Formula & Space group & System & Theory & Bulk modulus [GPa] \\
\hline
Sc3AlO & Pm-3m & - & DFT (r2SCAN) & 109 \\
B3AlNP3 & Amm2 & - & GFN1-xTB (tight binding) & 139 \\
SnCo & C2/m & - & DFT-PBEsol & 137 \\
C6H8Cl4Hg2N2 & P-1 & - & HSE06+D3(BJ) & 11 \\
CoTeBr & P2_1/m & at the lattice parameters of CoTeI & rev-vdW-DF2 & 16 \\
InTi4N3 & P6_3/mmc & - & DFT (r2SCAN) & 202 \\
ZnSc3AsTe4 & P1 & - & PET-OMAD-S (machine-learned potential) & 24 \\
Hf2Zr4RuSn2 & Amm2 & - & DFT-PBEsol & 121 \\
TiCuSrH6 & F-43m & - & PET-OMat-S (machine-learned potential) & 55 \\
Zn2Rh3Lu3Mg & Amm2 & - & PET-MAD-S 1.6 (machine-learned potential) & 104 \\
Ni2CoAl4 & P4/mmm & - & MACE-MPA-0 (machine-learned potential) & 142 \\
PtZn2O4 & Cmmm & - & MACE-MPA-0 (machine-learned potential) & 114 \\
LaCdIn5 & P4/mmm & - & DFT (r2SCAN) & 49 \\
Cu4Ag3Ni & P2/m & - & EAM (force field) & 116 \\
LuKTe2 & R-3m & - & BEEF-vdW & 29 \\
NiPdPt2Mn2 & P4mm & - & PET-OMat-S (machine-learned potential) & 145 \\